DFT results

* alpha-Al$_{2}$O$_{3}$, Pt$_{Al}$ defect, charge -3, Pt relaxed off the site: HSE on-site force constant of Pt (softest direction) 9.6 eV/Å², on-site force constant of Pt (intermediate direction) 15.8 eV/Å², on-site force constant of Pt (stiffest direction) 38.6 eV/Å²